Compound; Space group; Functional; Result
orthorhombic BaPb₃Te₄; Cmmm; r2SCAN+rVV10; "mean Bader basin volume (Ba) 28.3 Å³; mean Bader basin volume (Pb) 28.5 Å³; mean Bader basin volume (Te) 44.5 Å³"
orthorhombic Cr₃Co₅; Cmmm; DFT-r2SCAN; "unscreened plasma energy of free electrons 3.04 eV; least unscreened plasma energy over polarisations 2.68 eV; lowest plasmon 12.87 eV; sunlight absorbed by an opaque piece 37 %; daylight through a 10 nm film 13 %; width of hyperbolic range 0.00 eV"
triclinic potassium trifluorostannate(II); P1̄; DFT-r2SCAN; distance to the next valence band 0.27 eV
orthorhombic W₂MoAl; Ama2; DFT-r2SCAN; "plasma frequency 4.43 eV; rms Fermi velocity 5.13 ×10⁵ m/s; resistivity times mean free path 13.4 ×10⁻¹⁶ Ω m²; lowest plasma frequency 4.20 eV; highest plasma frequency 4.54 eV; resistivity times mean free path along best axis 12.8 ×10⁻¹⁶ Ω m²"
W2(HPO4)3(PO4); P1; r2SCAN+U; magnetisation 0.12 T
tetragonal Y₅Mg₄Ru; P4/mmm; DFT-r2SCAN; states at the Fermi level 0.78 per eV per atom
ScZrAu4; P4/mmm; DFT-r2SCAN; "mean Bader charge (Sc) 1.71 e; mean Bader charge (Zr) 1.84 e; mean Bader charge (Au) -0.89 e"
tetragonal CaPt₂As₂; P4/nmm; DFT-r2SCAN; "unscreened plasma energy of free electrons 4.11 eV; least unscreened plasma energy over polarisations 2.96 eV; lowest plasmon 15.03 eV; plasmonic quality −ε1/ε2 at 633 nm 0.58; sunlight absorbed by an opaque piece 43 %; daylight through a 10 nm film 41 %"